compound & system & functional & remark & result \\
\hline
previously adsorbate-free (10$\bar{1}$0) face of AlN loaded with 3.2 HCl per square nanometer & 0.93 nm² slab cell & rev-vdW-DF2//r2SCAN+rVV10 & - & change in vacuum level on surface modification, aligned to the potential in the slab interior 1.28 eV \\
monoclinic (P21/c) HfO2 with Gd on 12.5% of the cation sites, Ce on 6.25% of the cation sites and compensating vacancies on 3.12% of the O sites & stress-free, one quasi-random Hf26Gd4Ce2O62 cell & r2SCAN+rVV10 & - & average Born effective charge of Gd 3.99 e; average Born effective charge of Hf 5.11 e; average Born effective charge of Ce 5.29 e; average Born effective charge of O -2.57 e \\
SiI3CH3 adsorbed on Si-terminated ZrSi2(021) (axes c < a < b) & - & rev-vdW-DF2 & - & change in zero-point energy upon adsorption 0.01 eV; total net Bader charge summed over the adsorbate atoms -0.08 e; adsorption-induced work function shift Δφ for a surface area of 0.92 nm² per adsorbate -1.27 eV; maximum harmonic vibrational wavenumber of the adsorbate 3036 cm-1 \\
exit-channel complex of the protolysis Rh(CH$_{2}$CHCH$_{2}$)$_{3}$(g) + H$_{2}$O$_{2}$(g) → Rh(CH$_{2}$CHCH$_{2}$)$_{2}$(OOH)(g) + CH$_{3}$CHCH$_{2}$(g) & singlet state & ωB97M-V//ωB97X-D3(BJ) & not checked against measurements & ΔH_298 with respect to the isolated reactants -15.6 kJ mol⁻¹ \\
the reaction MoHCl3* → MoCl3* + H* on Mo(110) & - & rev-vdW-DF2 & this method missed its lab check; further bonds break past the saddle & barrier height from the adsorbed reactant to the transition state 0.64 eV \\
gas-phase reaction SnMe3(NHMe) → SnHMe3 + HN=CH2 & - & r2SCAN-D4//PBE0-D3(BJ) & not checked against measurements & one-step activation enthalpy at 298 K 233.9 kJ mol⁻¹ \\
cubic ZnSe & substitutional Ni impurity at the Zn site, total spin moment of 2 μB in the 0 charge state and 1 μB in the -1 charge state & r2SCAN meta-GGA & such energies were too low in their lab check & vertical photoluminescence energy for electron capture at charge 0 0.17 eV; vertical photoionisation energy for electron release from charge state -1 0.56 eV; vertical photoluminescence energy for hole capture at charge -1 1.32 eV; vertical optical transition energy for hole ionization at q = 0 1.70 eV \\
amorphous HfO$_{2}$ with 6.7 OH/nm² & reaction O-H* + HfCl4 → O-HfCl3* + HCl at a full inhibitor layer of 2,2,6,6-tetramethyl-3,5-heptanedione (enol) (bound by Hthd + OH* → C11H19O2* + H2O; 1.7 per nm²), less one molecule per cell,, in-plane cell area 1.19 nm² & ωB97M-V//r2SCAN+rVV10 & not checked against measurements; one patch of a glass that a learned potential made & reaction energy to the fully separated products, referenced to the separated reactants -1.68 eV \\